Simulation summary

Formula; Space group; System; Method; Change of the cell's net moment with one C atom added [μB]
ZrNb5C6; C2/m; interstitial C; r2SCAN; 0.00
cubic ordered Hf₀.₂₅Ti₀.₇₅N; Pm3̄m; interstitial C atom; r2SCAN; 0.00